| compound | space group | system | functional | result |
|---|---|---|---|---|
| tetragonal Ti2Pt2GaBi(112) surface | No. 122 | outermost layer half a plane of Ti, subsurface Ti and Pt, from the bulk band edges | r2SCAN | ionization potential 3.71 eV |
| triclinic Sr2Ru3O10(001) surface | No. 2 | outermost layer half a plane of O, subsurface half a plane of Ru, half a plane of O and Sr | r2SCAN | mean surface energy γ 0.80 J m-2; energy separation of unfilled surface states below the conduction-band bottom 0.11 eV; mean direction-averaged surface stress (tensile positive) 0.6 N/m |